Crystal & Symmetry & System & Theory & Remark & Substitutional energy [eV] \\
\hline
Hf$_{2}$SSe$_{2}$Te & P3m1 & $\mathrm{Sb_{Te}}$, sublattice concentration 1/4 & r²SCAN & doubtful: it includes the strain energy of another functional's geometry & 1.49 \\
In2AlGaAs3Sb & Pm & Hg substituting for Al, 1 in 4 & r²SCAN+rVV10 & doubtful: it includes the strain energy of another functional's geometry & 1.42 \\
Hf2Mn & Fd-3m & Co substituting for Mn, 1 in 8 & r²SCAN & doubtful: it includes the strain energy of another functional's geometry & -0.77 \\
InAuTe$_{2}$ & R3m & $\mathrm{Cd_{Au}}$, sublattice concentration 1/7 & MACE-MPA-0 (machine-learned potential) & - & -0.27 \\
WTaS$_{2}$Se$_{2}$ & P$\bar{6}$m2 & $\mathrm{Bi_{Se}}$, sublattice concentration 1/8 & r²SCAN+rVV10 & doubtful: it includes the strain energy of another functional's geometry & 2.36 \\
ordered Sn$_{0.5}$Ge$_{0.5}$O$_{2}$ & P$\bar{4}$2$_{1}$m & $\mathrm{Bi_{Sn}}$, sublattice concentration 1/4 & r²SCAN & - & 3.53 \\
AlGaCoFe & P4mm & $\mathrm{Zn_{Ga}}$, sublattice concentration 1/8 & GGA-PBE & - & 0.57 \\
GaAg$_{2}$Li & Fm$\bar{3}$m & $\mathrm{Pd_{Ag}}$, sublattice concentration 1/16 & LDA & doubtful: it includes the strain energy of another functional's geometry & -0.76 \\
Co3PdGeSi3 & R3 & Pb substituting for Ge, 1 in 4 & PET-OMat-S (machine-learned potential) & - & 2.37 \\
Nb$_{2}$Cs$_{2}$I$_{3}$Br$_{3}$ & Amm2 & $\mathrm{Se_{I}}$ (5-fold site), sublattice concentration 1/9 & MACE-MPA-0+D3(BJ) (machine-learned potential) & - & -0.28 \\
TiHf$_{2}$CN$_{2}$ & P$\bar{3}$m1 & $\mathrm{Zr_{Ti}}$, sublattice concentration 1/4 & SevenNet-l3i5 (machine-learned potential) & - & -0.02 \\
B2 FeCo & Pm$\bar{3}$m & $\mathrm{Zn_{Co}}$, sublattice concentration 1/16 & GGA-PBE & - & 0.50 \\
Pd & - & $\mathrm{Fe_{Pd}}$, sublattice concentration 1/27 & PET-OMat-S (machine-learned potential) & - & -0.67 \\
WC-type TaN & - & $\mathrm{C_{N}}$, sublattice concentration 1/18 & SevenNet-l3i5 (machine-learned potential) & - & 1.65 \\
cotunnite-type CaH$_{2}$ & Pnma & $\mathrm{Sc_{Ca}}$, sublattice concentration 1/8 & GGA-PBEsol & doubtful: it includes the strain energy of another functional's geometry & 0.83 \\
NaBi & P4/mmm & Ti substituting for Na, 1 in 16 & r²SCAN & - & 0.73 \\
Ge9Si5 & Cm & P substituting for Si (site 2 of 5), 1 in 15 & GGA-PBEsol & doubtful & 0.49 \\
Zn$_{2}$SrAs$_{2}$ & P$\bar{3}$m1 & $\mathrm{Te_{As}}$, sublattice concentration 1/12 & GGA-PBE & doubtful & 0.23 \\
rhombohedral TiBaO$_{3}$ & - & $\mathrm{Rb_{Ba}}$, biaxial ε$_{∥}$ = -1% on (0001), doping level 1/7 & GGA-PBE & - & 4.53 \\
Zn$_{2}$CaSb$_{2}$ & P$\bar{3}$m1 & $\mathrm{Sr_{Ca}}$, sublattice concentration 1/6 & GGA-PBE & - & -0.13 \\
stannite-type SnCoCu$_{2}$S$_{4}$ & - & $\mathrm{Fe_{Co}}$, sublattice concentration 1/4 & GGA-PBEsol & - & -0.12 \\
Si3Ge3N8 & Cc & C substituting for N (site 4 of 8), 1 in 16 & PBEsol+D3 & doubtful: it includes the strain energy of another functional's geometry & 3.65 \\
SnGe$_{2}$Sb$_{2}$Te$_{6}$ & Cm & $\mathrm{Cu_{Ge}}$ (site 1 of 2), sublattice concentration 1/6 & LDA & doubtful: it includes the strain energy of another functional's geometry & 0.77 \\
rhombohedral Li2IrReO6 & R3, rhombohedral & Ta dopant on a Re site (Ta(Re)), 1 in 4 & RPBE & doubtful: it includes the strain energy of another functional's geometry & -3.16 \\